Compound; Case; Theory; Remark; Ga-N distance at the transition state (a bond that the reaction forms) [Å]; C-H distance at the transition state (a bond that the reaction forms) [Å]; Ga-C distance at the transition state (a bond that the reaction breaks) [Å]; N-H distance at the transition state (a bond that the reaction breaks) [Å]; Lower bound on the transition state's imaginary frequency [cm-1]
otherwise H-terminated InN(0001); "reaction Ga(C2H5)3(g) + NH2* → NH(Ga(C2H5)2)* + C2H6(g) (exchange with a surface group; the two bonds swap partners) at a surface In atom, three out of four top-layer atoms carry H, as does an In next to the site, 1.30 nm² simulation cell"; r2SCAN+rVV10; "the saddle covers only a later part of the step; the surface rearranged as it relaxed"; 1.94; 1.34; 4.25; 1.48; 1306